crystal	space group	system	method	remark	lowest q = 0 optical phonon frequency ν_opt (minus sign if imaginary) [cm-1]
CaFe₂C₂	I4/mmm	-	PET-OMat-S (machine-learned potential)	-	117.2
MgVPO₆	Cm	-	PET-OMat-S (machine-learned potential)	-	-317.6
ScRh₄In₃	R3̄m	-	DFT (PBEsol)	-	95.51
Mn₈Ge	I4/mmm	-	PET-OMat-S (machine-learned potential)	-	-68.77
BaCd₂P₂	P3̄m1	+1.5% biaxial strain parallel to (112̄0)	r2SCAN meta-GGA	-	67.18
Ta₈W	I4/mmm	-	EAM (force field)	-	68.16
Pt₂Cu₄Al	C2/m	-	EAM (force field)	doubtful: it relaxed to a cell whose proportions differ from the given one's by over 8%	59.47
AlB₄P₅	Imm2	-	MACE-MPA-0 (machine-learned potential)	-	104.9
Kr	P6₃/mmc	-1% [11̄00] uniaxial strain	SevenNet-0+D3(BJ) (machine-learned potential)	-	28.30
Hg3ZnS4	Amm2	-	DFT-LDA	-	18.87
Ti6Y2N	P-3m1	-	HSE03	-	108.4
Cd5NiO6	P31m	-	SevenNet-l3i5 (machine-learned potential)	-	56.77
Al₄B₂As₅Sb	P3m1	-	SevenNet-0 (machine-learned potential)	-	33.74
Ni₂PtAl₅	Imm2	-	EAM (force field)	-	94.74
Hf₄Pt₃Co	Pm	-	DFT (PBEsol)	-	63.34
TiNiAgAl	F4̄3m	-	PET-OMat-S (machine-learned potential)	-	160.7